Computed values

Formula	Space group	System	Functional	Remark	Result
RhPt2Pd8(001)	C2/m	film thickness 17.7 Å	BLYP	doubtful: it includes the strain energy of another functional's geometry	surface formation energy 1.3 J/m^2
Cd5Se2Te3	Cm	Sb substituting for Se (Sb_Se), 1 in every 6 substituted	r2SCAN	-	substitution energy E_sub 2.2 eV
Sr2Au3CuGa4	C222	neutral N interstitial (N_i), 30-atom cell, μ_i = μ_i(pure element)	PET-OMAD-S (machine-learned potential)	-	defect formation enthalpy ΔH_f 0.7 eV
In5Ga3TeSe7	P3m1	-	r2SCAN+D4	-	computed largest gap near E_F 0.388 eV; computed ε(lowest unoccupied) − ε(highest occupied) 0.388 eV